Calculated properties

Calculations on an N atom (bonded to 2 C and Hf, and to Pd of the surface; one of 2 alike) of intact adsorbed Hf(NMe2)4 on pristine palladium (111) substrate (θ = 0.95 nm⁻²) with PBEsol ΔSCF on r2SCAN+rVV10 geometries (remark: its lab check passed, but had no case like this) yield a N 1s core-level binding energy relative to E_F (calibrated against one experimental peak) of 397.93 eV.
Calculations on rock salt Al0.67Sc0.33N with C on 2.08% of the anion sites and O on 2.08% of the anion sites (zero external stress, random alloy modelled by one Al32Sc16CN46O SQS) with r2SCAN+rVV10 yield a Q_Bader(Al), mean of 2.52 e, a Q_Bader(Sc), mean of 1.89 e, a Q_Bader(N), mean of -2.32 e, a Q_Bader(O), mean of -1.54 e and a Q_Bader(C), mean of -2.82 e.